Calculated properties

Task: estimate the strained cells' stresses (r2SCAN) result for BeTe (beryllium telluride) (space group F-43m, cubic).
Answer: longitudinal modulus M passed to AMSET 116 GPa